DFT results

Task: estimate the r²SCAN result for a vanadium substitutional on In in D019 Ni$_3$In (with 16.7% vanadium).
Answer: electronic density of states near the Fermi level (within about 0.4 eV) 0.922 states/eV per atom, spin polarization ratio near the Fermi energy -27.05 %, total spin moment per cell 2.286 μB and largest atomic spin magnetic moment 0.419 μB